{"compound": "kesterite Cu2ZnSnSe4", "space_group": "I-4", "experiment": "a = 5.688, c = 11.338 Å (XRD), density 5.67 g/cm³", "method": "DFT (PBEsol)", "lattice constant a [Å]": 5.666, "lattice constant c [Å]": 11.32, "density [g/cm³]": 5.728, "mean distance to the nearest neighbour [Å]": 2.423, "shortest distance from Sn to its first shell of neighbours [Å]": 2.588, "longest distance from Sn to its first shell of neighbours [Å]": 2.588}